alpha-quartz SiO2 [P3221], +0.5% biaxial strain in the (0001) plane by non-SCC DFTB (tight binding) → elastic strain energy 0.145 meV atom⁻¹, average of the two in-plane principal stresses (tension taken as positive) 0.373 GPa
Nb3W3Co6Cu [Cm] by PBEsol → magnetization M 0.01 μ_B/atom
AlGa7P8 [P3m1, #156] by WC → calculated minimum vertical band gap 1.367 eV
MoW3S2Se6 [Pm, #6], +1.5% uniaxial strain along [010] by GFN1-xTB (tight binding) → atomic volume 18.7 Å³/atom
Sn2LaNaO6 [C2/m, #12] by MACE-MPA-0 (machine-learned potential) → Hill shear modulus 27.20 GPa, VRH Young's modulus 68.46 GPa, Poisson's ratio (Voigt–Reuss–Hill average) 0.259, longitudinal sound velocity vl (polycrystalline) 4.263 km s⁻¹, aggregate shear-wave velocity VS 2.433 km s⁻¹, θD^el 307.7 K
LiNaI6O16 [P-4, #81], +1.6% biaxial strain in the (100) plane, other dimensions held by r2SCAN+D3(BJ)-ATM → directional harmonic mean hole mass ⟨1/mh*⟩⁻¹ 2.814 mₑ
MgCoCu2 [P-42m] by PBE → E_f 0.12 eV atom⁻¹
ZnMg3O4 [R3m, #160], +1% biaxial strain in the (0001) plane by PBE → elastic strain energy 1.987 meV atom⁻¹, average of the two in-plane principal stresses (tension taken as positive) 3.481 GPa
W4As3Te2Cl3 [Pm, #6] by PBE+D3(BJ) → atomic volume 21.4 Å³/atom
AlBN2 [P3m1, #156], -3% biaxial strain in the (0001) plane by PBEsol → atomic volume 7.8 Å³/atom
Zn3CdTe4 [P-43m, #215] by LDA → directional harmonic mean hole mass ⟨1/mh*⟩⁻¹ 0.160 mₑ
MnAgLuO4 [Pbcm, #57] by r2SCAN → magnetization M 0.43 μ_B/atom
SnSiO4 [I-4m2, #119] by rigid-ion Morse (force field) → atomic volume 11.1 Å³/atom
Al2GaSb2As [Cm, #8] by PBEsol → me* 0.06 mₑ
Zr10Al3Sn3 [P-62m] by SevenNet-0 (machine-learned potential) → min. optical phonon freq. at Γ (imag. as negative) 50.63 cm⁻¹
FeBi2ScO6 [R3, #146] by r2SCAN+rVV10 (remark: not the ground state; doubtful) → directional harmonic mean hole mass ⟨1/mh*⟩⁻¹ 1.612 mₑ
TiHf2C3 [P-3m1, #164] by PBE → electronic DOS in a window of about ±0.2 eV centered on the Fermi energy 0.141 states/eV per atom
Zn3Cd3P4 [P-42m, #111] by PET-OMat-S (machine-learned potential) → min. optical phonon freq. at Γ (imag. as negative) -52.94 cm⁻¹
PbSnSi4Ge6 [Pm, #6] by RPBE+SOC → electronic DOS in a window of about ±0.4 eV centered on the Fermi energy 0.051 states/eV per atom
Zn3Mg2O5 [R3m, #160] by MACE-MPA-0 (machine-learned potential) → E_f -2.04 eV atom⁻¹
stannite HgCu2GeS4 [I-42m, #121] by HSE03 → calculated minimum vertical band gap 0.910 eV; vs measured: HgCu2GeS4 (high-temperature orthorhombic, Pmn21): band gap 1.6 eV
Mo2S2SeTe [P3m1, #156], +0.5% biaxial strain in the (0001) plane by rVV10 → min. optical phonon freq. at Γ (imag. as negative) 24.74 cm⁻¹
In4PAs2Sb [Amm2, #38] by vdW-DF2 → E_f -0.18 eV atom⁻¹
Ti2Ni3PtSi2 [Pm, #6] by PBEsol → atomic volume 12.7 Å³/atom